When FeB-type zirconium monosilicide(110) (t_film = 6.6 Å) is calculated with HSE03 (remark: doubtful: it includes the strain energy of another functional's geometry), the surface energy is 1.9 J m⁻². We ran DFT-HSE06 on ScPdAu4(010) in C2/m (t_film = 4.3 Å) and found that its work function Φ is 5.0 eV.